DFT results

Σ3 (111)[1-10] symmetric tilt grain-boundary diffusion of the substitutional Co–vacancy pair, vacancy on Al sites, in CsCl-type IrAl by r2SCAN (remark: not checked against measurements; the defect probably lies lower away from the boundary; its electronic state is unsure) → migration barrier in the easiest direction minus the bulk's -1.69 eV, migration barrier in the easiest direction minus the bulk's, plus the segregation energy 0.60 eV
diffusion of the Si self-interstitial along the coincidence interface of B20 CoSi(001) with Ti(0001), 6:15 surface cells in registry, relative rotation 0°, titanium strained by 3.4% and -0.5% by RPBE (remark: the same calculation in r2SCAN missed its lab check; an idealized interface; metastable, as the host can rebuild around the defect; not relaxed in its magnetic state; may depend on the cell's width; the defect's lowest form includes an antisite, and might come apart; the interface was relaxed in a higher electronic state) → migration barrier in the easiest direction minus the bulk's 1.77 eV, migration barrier in the easiest direction minus the bulk's, plus the segregation energy -3.46 eV